First-principles data

At the r²SCAN+rVV10 with HSE06 band edges level, a vacancy on the zinc sublattice (VZn) in Cd2ZnSe2S (Cmc21, orthorhombic) (at the chemical potential limit most favorable to the defect) (remark: further charges may be stable) shows a formation energy with Fermi level in mid gap of 1.56 eV.